First-principles data

Q: What does DFT (r2SCAN) give for CdZn₅S₄Te₂ in Cm (remark: doubtful)?
A: The directional harmonic mean hole mass ⟨1/mh*⟩⁻¹ is 0.419 mₑ.

Task: estimate the DFT (PBEsol) result for Ta₂GeSi₃ in P4/nmm (in the W₂GeSi₃ lattice).
Answer: DOS near EF (about ±0.4 eV) 0.270 states/eV per atom

Q: What does DFT (r2SCAN) give for TiZrCu2 in P4mm?
A: The DOS near EF (about ±0.2 eV) is 0.614 states/eV per atom and the average electron speed at the Fermi level is 4.118 10⁵ m/s.

Task: estimate the DFT (r2SCAN) result for bismuth oxysulphide (Bi₂O₂S) in C2/c.
Answer: ΔHf -1.0 eV per atom